Within GGA-PBE, Mn$_{2}$Ag$_{3}$Ni$_{3}$ (P-4m2, No. 115) is found to have a density of 8.905 g/cc, an avg. NN distance r$_{NN}$ of 2.665 Å, an a-axis length of 3.845 Å, a lattice constant c of 7.690 Å and a ⟨d⟩ from the Ag site to its 12 NNs of 2.734 Å. Within GGA-PBEsol, Nb$_{4}$CO$_{3}$ (Pmmm, No. 47) is found to have a density of 8.219 g/cc, an avg. NN distance r$_{NN}$ of 2.169 Å, an a-axis length of 2.966 Å, a b lattice parameter of 4.397 Å, a lattice constant c of 6.687 Å and a ⟨d⟩ from the O site to its 6 NNs of 2.251 Å. In experiments on HgSe (sphalerite, F-43m), the density is 8.25 g/cm³. mercury selenide (HgSe) (Cmcm, No. 63) was studied in rev-vdW-DF2, where its density equals 9.240 g/cc, its avg. NN distance r$_{NN}$ equals 2.821 Å, its a-axis length equals 3.935 Å, its b lattice parameter equals 12.83 Å, its lattice constant c equals 3.982 Å and its ⟨d⟩ from the Hg site to its 5 NNs equals 2.838 Å. PbV$_{3}$Ge$_{4}$ (Amm2, No. 38) was studied in GGA-PBE, where its density equals 7.620 g/cc, its avg. NN distance r$_{NN}$ equals 2.589 Å, its a-axis length equals 4.895 Å, its b lattice parameter equals 7.241 Å, its lattice constant c equals 8.000 Å and its ⟨d⟩ from the V site to its 4 NNs equals 2.622 Å.